DFT results

Crystal, Symmetry, Case, Functional, Remark, Result, lab value
CO2, C2/c, -, LDA, -, electron band mass 0.71 m_0, -
C40 TaSi2, P6_422, -0.75% biaxial strain in the (0001) plane, v2-sregTM, -, computed band gap Eg 0.00 eV, "unstrained TaSi2 (P6222): band gap 0 eV (a metal, no gap)"
ordered Zr0.5Ti0.5S, Pmma, -, r2SCAN, -, cell volume per atom 16.3 Å^3/atom, -
In3Al2N2Sb3, R3m, -, MACE-MPA-0 (machine-learned potential), without LO-TO splitting, highest Γ-point phonon frequency 687 cm-1, -
Ag6Bi2SC4O16, Fd-3, on the lattice of Na6Bi2SC4O16, TM, -, computed band gap Eg 0.00 eV, -
MnB4, Immm, "+1.5% biaxial strain in the (001) plane, other dimensions held", PBEsol, -, mean nearest-neighbour (NN) spacing 1.779 angstrom; shortest bond length from Mn to its first coordination sphere 2.053 angstrom; first-shell Mn bond distance (max.) 2.204 angstrom, -
TaHfS2Se2, C2/m, -2.25% biaxial strain in the (100) plane, r²SCAN+D3(BJ), -, DOS near EF (about ±0.2 eV) 0.313 states/eV per atom; strain energy Es 13.31 meV per atom; average in-plane stress (σxx + σyy)/2 (tensile > 0) -4.375 GPa, -
TaW2Ag, Fm-3m, -, r²SCAN+SOC, doubtful, average Fermi velocity 2.007 10⁵ m/s, -